Calculated properties

At the rev-vdW-DF2 level, side-chain bond scission in cyclo[C(C(C)(CH₂))CHCHCCHCH]* to form cyclo[C(C(C)(CH))CHCHCCHCH]* and H* on Ru(10-11) (remark: this method missed its lab check) shows an activation energy from the adsorbed reactant of 0.79 eV. According to rev-vdW-DF2, cyclo[CCCHCHCH] adsorbed on Co/Si-terminated CoSi(100) precovered with 16.2 Si per nm² (surface cell area 1.17 nm²) (remark: the surface itself rearranges; the layer rearranges into a lower form than its reference; the layer is metastable) has a shortest C-Si distance (adsorbate C, surface Si) of 1.85 Å, a longest intra-adsorbate C-C bond length of 1.51 Å and a C-H bond length of the adsorbed species of 1.09 Å. At the PBEsol at r2SCAN's lattice level, Si on N's site next to Ti on Si's site in beta-Si3N4 [P63/m] (charge +3, Cs symmetry, local vibrational mode: the 2nd highest of 4, mostly of atoms other than the defect's Si, in a phonon gap) (remark: its lab check passed, but had no case like this) shows a vibrational frequency in the harmonic approximation of 818 cm-1. At the r2SCAN+rVV10//rev-vdW-DF2 level, the reaction Ni(acac)2* → Ni(acac)* + acac* on Al/Ni-terminated NiAl(110) precovered with 2.4 CH3 per nm² (1.64 nm² cell, acac: acetylacetonate) (remark: the same calculation in rev-vdW-DF2 missed its lab check on clean surfaces' barriers; only an estimate, as no saddle converged; the clean surface's value is doubtful; it binds differently on the clean surface) shows a transition-state energy relative to that on the clean surface, both referenced to the gas phase of 0.46 eV. At the ωB97M-V//ωB97X-D3(BJ) level, gas-phase SbFBr fragmenting into SbBr and atomic fluorine (remark: not checked against measurements) shows a bond dissociation energy at 0 K of 4.31 eV. According to optB88-vdW//rev-vdW-DF2, the reaction Rh(C2H4)2(Cp)* → Rh(C2H4)2* + (Cp)* on Si-terminated MnP-type RhSi(011) (axes b < a < c) (remark: this method puts whole depositions too far uphill) has a reaction energy relative to isolated adsorbed species, without coadsorbate interactions of -1.65 eV. According to a collision-limit estimate on PBE0-D3(BJ), the gas-phase reaction Sn(NH2)2(NMe2)2 → Sn(NH2)2(NMe2) + NMe2 (remark: not checked against measurements) has a log10 of an upper bound on the high-pressure rate constant in s⁻¹ at 200 °C of -4.0, a log10 of an upper bound on the high-pressure rate constant in s⁻¹ at 300 °C of 0.2 and a log10 of an upper bound on the high-pressure rate constant in s⁻¹ at 400 °C of 3.2. According to rev-vdW-DF2, SiHCl₃ on Mo(111) (remark: some starts fell apart, so it may be short-lived) has a shortest Cl-Mo distance (adsorbate Cl, surface Mo) of 2.72 Å, a longest Cl–Si bond in the adsorbed species of 2.10 Å and a Si-H bond length of the adsorbed species of 1.51 Å. According to LAK on r2SCAN geometries, an O atom (bonded to 3 In at 2.07 to 2.11 Å) in amorphous InGaZnO4 of low density (4.75 g/cm³) (defect-free, quenched sample 2) (remark: such values missed their lab check; a learned potential made the glass) has a ¹⁷O quadrupolar coupling constant C_Q of 4.38 MHz. At the PBEsol at r2SCAN's lattice level, a nearest-neighbor C_Si–Ge_Si pair in α-quartz silicon(IV) oxide (charge 0, C1 symmetry, local vibrational mode: the highest of 5, in a phonon gap) (remark: its lab check passed, but had no case like this) shows a vibrational frequency in the harmonic approximation of 1012 cm-1. At the r2SCAN+rVV10 level, the tetragonal (P42/nmc) phase of ZrO₂ doped with La on 6.25% of cation sites, with 1.56% of the O sites vacant for charge compensation (epitaxially strained to the (111) plane of the polar phase at -2% biaxial strain, in its own lowest-energy orientation, single Zr₃₀La₂O₆₃ SQS) shows an average effective coordination number of La of 7.1, a mean bond distance of La to its bonded neighbours of 2.417 Å, an average effective coordination number of Zr of 6.5, a mean bond distance of Zr to its bonded neighbours of 2.146 Å, an average effective coordination number of O of 3.3 and a mean bond distance of O to its bonded neighbours of 2.154 Å. At the r2SCAN+rVV10 level, the reaction Si-C + HF → Si-F + H-C of one molecule with one Si-C bond in a-SiC:H with 42 at.% H (modeled as Si₄₀C₄₄H₆₀) (at one 1.95 Å bond picked as typical, with the attacked Si bonded to 1 H and 3 C, and the leaving C to 4 Si at angles of 108°, 109° and 110° to the bond, in the product) (remark: the glass is a bond-switching model) shows an internuclear distance r between the attacked silicon and the leaving carbon of 3.41 Å, a Si···F separation of the attacked centre and the guest molecule's F of 1.62 Å, a separation of the migrating hydrogen from the molecule-derived fluorine of 2.02 Å and a distance d(C–H) between the leaving and transferred atoms of 1.09 Å. According to r2SCAN-D4/SMD//B3LYP-D4, the aqueous cleavage of the Si-O bond of Si(OH)3-OB(OH)3⁻ (a cluster model of borosilicate glass) by HF with H3O⁺ (3 further explicit waters, etchant at 1 mol/L, its parts already together, associative path) (remark: this method missed its lab check) has a largest free energy barrier at 25 °C measured from the reactants or any preceding minimum of 48.4 kJ mol⁻¹ and a log10 of the pseudo-first-order Eyring rate constant per bond in s⁻¹ at 25 °C and 1 mol/L preassociated etchant of 4.3. At the r2SCAN-D4/SMD//B3LYP-D4 level, the aqueous TiF₃-OTi(OH)₃ + HCl reaction (Ti–O cleavage, TiO₂ cluster model) (via initial addition of the incoming ligand to the metal, 1 M etchant as a preformed complex, 3 added explicit waters) (remark: this method missed its lab check; the change with temperature is unreliable; the metal has fewer neighbors than in many solids, so may react far more easily than its film; the metal may hold too few waters; ωB97M-V's barriers on metals are below measured ones; forms with a further bridge, which can be much lower, were left out) shows a log10 of the pseudo-first-order Eyring rate constant per bond in s⁻¹ at 80 °C and 1 mol/L preassociated etchant of 5.2. At the ωB97M-V//ωB97X-D3(BJ) level, the gas-phase DEA reaction RuO₄ + e⁻ → RuO₃⁻ + O (remark: not checked against measurements; unsure, as CCSD(T) disagrees) shows a minimum energy thermochemically required for the reaction at 0 K of 0.09 eV. At the ωB97M-V//ωB97X-D3(BJ) level, the gas-phase dissociation SnH2Et2⁻ → SnHEt2⁻ + H (remark: not checked against measurements; the ion is at best metastable) shows a 0 K dissociation energy of 0.92 eV. At the HSE06 + Boltzmann transport with a constant relaxation time level, Cd1 Ge2 Y2 [P4/mbm, #127] (r²SCAN geometry) (remark: the same calculation in r2SCAN missed its lab check on Hall coefficients for a constant mean free path; a component's sign depends on the scattering that is assumed) shows an ordinary R_H at 295 K (H ∥ a, low-field limit, negative if electron-like) of 1.46 ×10⁻¹⁰ m³/C, an ordinary Hall coefficient R_0 in the low-field limit (T = 295 K, H ∥ c, negative for electrons) of 27.4 ×10⁻¹⁰ m³/C and a 295 K ordinary Hall coeff. (low field, avg. over directions, − for electrons, + for holes) of 10.1 ×10⁻¹⁰ m³/C. According to ωB97M-V//ωB97X-D3(BJ), the gas-phase dissociative ionization e⁻ + TaEtCl → TaCl + C2H5⁺ + 2 e⁻ (remark: not checked against measurements; a ground state's spin is unsure) has a minimum energy thermochemically required for the reaction at 0 K of 11.16 eV. According to r2SCAN-D4//ωB97X-D3(BJ), gaseous W(CO)2(NO)⁻ (singlet, anion of: dicarbonyl(nitrosyl)tungsten) (remark: a ground state's spin is unsure) has a singlet–triplet splitting ΔE_ST (triplet minus singlet, no ZPE) of 0.06 eV. According to vdW-DF2, HNMe2 adsorbed on TiN(111), with a full layer of NH in the places of the next N (molecular adsorbate, areal density 1.08 nm⁻²) (remark: not checked against measurements; an idealized termination) has a ΔE_ads (negative means binding) of -0.35 eV. According to r2SCAN+rVV10//rev-vdW-DF2, Zn(C₂H₅)F on W(110) (remark: the same calculation in rev-vdW-DF2 missed its lab check on binding energies; an adsorbate has partly split) has a harmonic Gibbs free energy of adsorption at 10 Pa and 200 °C of -1.23 eV, a harmonic Gibbs free energy of adsorption at 10 Pa and 300 °C of -0.99 eV and a harmonic Gibbs free energy of adsorption at 10 Pa and 400 °C of -0.76 eV. At the rev-vdW-DF2 on r2SCAN+rVV10 geometries level, one N2 molecule in a-SiN:H ([H] = 20 at.%, cell composition Si₄₄N₆₂H₂₆) (remark: not checked against measurements; the glass is a bond-switching model; for the intact gas, which may also react with the glass) shows a solution energy at the most stable site (relative to the free gas, negative if bound, median of 5 cells) of 0.19 eV. According to DFT-PBEsol, NaCl-type MgO with 2 Be substituted for Mg per 16 formula units (pseudomorphic (001) film on VN, one SQS supercell, P1 symmetry) (remark: not checked against measurements) has a lowest non-acoustic phonon frequency at the gamma point (32-atom cell, LO-TO splitting omitted) of 182 cm-1 and a highest zone-centre optical phonon frequency in the 32-atom cell without LO-TO splitting of 802 cm-1. According to r2SCAN with HSE06 band edges, H on O's site in ZrSiO4 [I41/amd] (remark: the carriers may be the host's own; the host's gap may be too narrow; the carriers probably lie mostly on the host's atoms; this method missed its lab check) has a (+1/−1) CTL above the VBM of 5.36 eV and a (+1/−1) CTL below the CBM of 1.09 eV. According to RPBE + a wind-force scattering model, the hop of a single Pt impurity into an adjacent Nb vacancy in columbium [Im-3m, #229] (jump vector (0.5, 0.5, 0.5) in fractional coordinates, jump length 2.86 Å) (remark: the same calculation in r2SCAN missed its lab check; its sign is often wrong in transition metals) has a wind effective valence times resistivity, K, with the current parallel to the atomic jump (negative sign for a wind force along the electron flow) of 55 uOhm cm. At the ωB97M-V//ωB97X-D3(BJ) level, the gas-phase dissociation AlMe2(SiCl3)⁻ → AlMe2 + SiCl3⁻ (remark: not checked against measurements) shows a 0 K dissociation energy of 1.27 eV. According to DFT-PBEsol, a rutile TiO₂ supercell (16 formula units) containing 1 oxygen vacancy and 2 Al substituting for Ti (lowest-energy arrangement considered, (110) film with in-plane lattice parameters fixed to those of SnO₂, SG P1) (remark: not checked against measurements; the rutile cell can't hold a distortion that may lower it; for one orientation of the dopants) has a lowest non-acoustic phonon frequency at the gamma point (47-atom cell, LO-TO splitting omitted) of 42 cm-1 and a highest zone-centre optical phonon frequency in the 47-atom cell without LO-TO splitting of 871 cm-1. According to DFT-PBEsol, wurtzite GaN containing 8.33 at.% boron relative to total cations (zero pressure, single Ga₄₄B₄N₄₈ SQS realization, uniform (no nucleation or domain walls) switching through the layered hexagonal structure) (remark: not checked against measurements) has a ferroelectric switching barrier of 423.4 meV per formula unit and an energy of the switched state relative to the initial state, with the dopant sites unchanged of 0.0 meV per formula unit. At the optB88-vdW//rev-vdW-DF2 level, C₂H₄ on Rh(211) (remark: the same calculation in rev-vdW-DF2 missed its lab check on binding energies) shows a harmonic Gibbs free energy of adsorption at 10 Pa and 200 °C of -0.38 eV, a harmonic Gibbs free energy of adsorption at 10 Pa and 300 °C of -0.14 eV and a harmonic Gibbs free energy of adsorption at 10 Pa and 400 °C of 0.10 eV. According to DFT-r2SCAN, Ni replacing Si at a (111) twin boundary in NiSi (MnP-type) (segregant areal density 0.88 nm^-2) (remark: not checked against measurements) has a segregation energy from the same sort of site in bulk NiSi (negative if bound) at the most stable site of -0.94 eV. According to HSE06 ΔSCF on r2SCAN geometries, an In atom (with a share of the trapped electrons; neighbours O at 2.09, 2.12 and 2.15 Å; nearest metal Zn at 2.65 Å; 2.56 Å from the defect) at interstitial H (charge -1; as a hydroxyl; nearest metals In at 2.5 Å, In at 2.6 Å, Zn at 2.6 Å, Zn at 2.8 Å and In at 2.9 Å) in amorphous In-Ga-Zn oxide (In:Ga:Zn = 1:1:2) (remark: not checked against measurements; a learned potential made the glass; metals trap two of the electrons, and in HSE06 such forms are almost never as stable as charge +1; without the cell's charged background, about 0.2 eV higher per unit of positive charge) has a ΔBE(In 3d) relative to the In mean in the defect-free film of -0.50 eV. According to DFT-r2SCAN, an In atom (with a share of the trapped electrons; neighbours O at 2.08, 2.13, 2.19, 2.29 and 2.42 Å; nearest metal In at 3.03 Å; 2.13 Å from the defect) at an O vacancy (charge 0; the missing O was bonded to 4 In; nearest metals In at 1.9 Å, In at 2.1 Å, In at 2.2 Å, In at 2.6 Å and In at 3.6 Å) in In-Ga-O in the amorphous phase (In:Ga at. ratio 2:1) (remark: not checked against measurements; a learned potential made the glass; it may ionize in a larger cell; with the core hole its sign may differ) has an initial-state In 1s binding energy relative to the average for indium in the defect-free film of 0.22 eV and an initial-state In 1s core-level shift (CLS) from the same atom's binding energy in the pristine structure of 0.45 eV.